Formula & Symmetry & Theory & Remark & Formation enthalpy [eV atom⁻¹] \\
\hline
InNiCu2Sn8 & I4/mmm & r2SCAN+rVV10 & - & 0.07 \\
cesium vanadium sulfide (CsVS$_{2}$) & C2/c & DFT-r2SCAN & doubtful & -1.37 \\